Computed values

r2SCAN run on titanium mononitride (TiN) (Fm-3m), under uniaxial compression along [110], all other stress components relaxed (remark: past the first instability in r2SCAN) finished: minimum Ti–N distance at maximum stress among atoms that are neighbors in the unstrained crystal = 2.07 Å, d_max(Ti–N) at peak stress over pairs that are neighbors at zero strain = 2.15 Å